Within r²SCAN, Ga3AlP2As2 in Pmm2 is found to have a lowest zone-center optical phonon frequency (negative if imaginary) of 74.36 cm⁻¹, a relative permittivity ε_r (electronic contribution, averaged over directions) of 9.611 and a long-wavelength index of refraction (isotropic average) of 3.100. Within HSE, cubic lead(II) titanate is found to have a lowest zone-center optical phonon frequency (negative if imaginary) of -181.8 cm⁻¹. Within r²SCAN, In2SeS in P2/m is found to have a lowest zone-center optical phonon frequency (negative if imaginary) of 38.54 cm⁻¹. Within MACE-MPA-0+D3(BJ) (machine-learned potential), CaAgSeCl in R-3m (+3% biaxial strain in the (0001) plane, other dimensions held) is found to have a lowest zone-center optical phonon frequency (negative if imaginary) of 39.19 cm⁻¹. Within GGA-PBEsol, Pb3Cd2S2Se3 in R3m is found to have a lowest zone-center optical phonon frequency (negative if imaginary) of 34.99 cm⁻¹. Within r²SCAN+D3(BJ), Cu2S (dicopper sulfide) in C2/m (remark: doubtful) is found to have a lowest zone-center optical phonon frequency (negative if imaginary) of -32.33 cm⁻¹. Ba3Au2Cd2As4 in P-3m1 (fixed Ba3Au2Zn2As4 cell) was studied in HSE, where its lowest zone-center optical phonon frequency (negative if imaginary) equals 35.52 cm⁻¹. Within GGA-PBEsol, GaAl2BN4 in I-4 is found to have a lowest zone-center optical phonon frequency (negative if imaginary) of 281.9 cm⁻¹, a relative permittivity ε_r (electronic contribution, averaged over directions) of 5.144, a long-wavelength index of refraction (isotropic average) of 2.268 and a birefringence (n_e − n_o) of 0.014. Within PET-MAD-S 1.6 (machine-learned potential), IrIn6 in P4/mmm (biaxially strained by +1.5% in the (110) plane) is found to have a lowest zone-center optical phonon frequency (negative if imaginary) of 16.42 cm⁻¹. Within PET-MAD-S 1.6+D3(BJ) (machine-learned potential), ordered RbCl0.25Br0.75 in Pm-3m is found to have a lowest zone-center optical phonon frequency (negative if imaginary) of 33.36 cm⁻¹. BaTiN2 in I-42d was studied in PET-MAD-S 1.6 (machine-learned potential), where its lowest zone-center optical phonon frequency (negative if imaginary) equals 86.37 cm⁻¹. Within MACE-MPA-0 (machine-learned potential), cubic perovskite SrFeO3 in Pm-3m (+4.5% uniaxial strain along [001]) is found to have a lowest zone-center optical phonon frequency (negative if imaginary) of 97.20 cm⁻¹.